First-principles data

zirconium niobium carbide ZrNb$_{3}$C$_{4}$ [No. 166], Si replacing C (next to 3 Nb and 3 Zr), 1/16 substitution by MACE-MPA-0 (machine-learned potential) → substitution energy 2.6 eV
Cu$_{3}$SbTe$_{4}$ [No. 31], (110)-oriented surface, t$_{film}$ = 11.1 Å by DFT (r2SCAN) → nearest-neighbor distance averaged over all atoms 2.554 Å, distance between the top and bottom atomic planes of the slab 10.49 Å, minimum interatomic distance 2.458 Å
tin hafnium niobium sulfide SnHfNb$_{2}$S$_{8}$ [No. 10], neutral Sn-on-Nb antisite defect (site 1 of 2), 24-atom supercell by r²SCAN+D3(BJ)-ATM → electronic DOS in a window of about ±0.4 eV centered on the Fermi energy 0.372 states/eV per atom
Hf$_{4}$Ti$_{3}$CN$_{6}$ [No. 160] by SG4 → electronic DOS in a window of about ±0.4 eV centered on the Fermi energy 0.343 states/eV per atom